Computed values

formula & symmetry & theory & result \\
\hline
trigonal InSrLiF$_6$ & P312 & DFT-r2SCAN & formation energy -3.4 eV/atom \\
triclinic C$_{19}$H$_{11}$Br$_2$NO & P$\bar{1}$ & r2SCAN+rVV10 & volume 11 Å³/atom \\
rhombohedral NiFe$_8$Nb$_3$ & R3m & DFT-r2SCAN & mean Bader charge (Nb) 0.98 e; mean Bader charge (Fe) -0.33 e; mean Bader charge (Ni) -0.30 e \\
triclinic Au$_2$Nb$_4$Ta$_5$ & P$\bar{1}$ & DFT-r2SCAN & states at the Fermi level 0.88 per eV per atom \\
Y2Ti4Cu3N3 & C2/c & DFT-r2SCAN & mean Bader charge (Y) 1.66 e; mean Bader charge (Ti) 1.44 e; mean Bader charge (Cu) -1.14 e; mean Bader charge (N) -1.89 e \\
tetragonal Al$_2$Mg$_9$Sr & I4$_1$/amd & DFT-r2SCAN & permittivity at 633 nm (ε1) -25; permittivity at 633 nm (ε2) 24 \\
Th2Ta2O9 & C2221 & DFT-r2SCAN & bulk over shear modulus 2.46; longitudinal sound speed 5.58 km/s; transverse sound speed 2.86 km/s; mean sound speed 3.21 km/s; Debye temperature 407 K; minimum lattice thermal conductivity 1.1 W/(m K) \\
Y2NiAu3Al4 & P-4m2 & DFT-r2SCAN & electrons per atom (filled shells, Y 4d) 2.1; band centre from the Fermi level (filled shells, Y 4d) -2.32 eV; electrons per atom (filled shells, Ni 3d) 8.9; band centre from the Fermi level (filled shells, Ni 3d) -1.72 eV; electrons per atom (filled shells, Au 5d) 9.5; band centre from the Fermi level (filled shells, Au 5d) -5.80 eV \\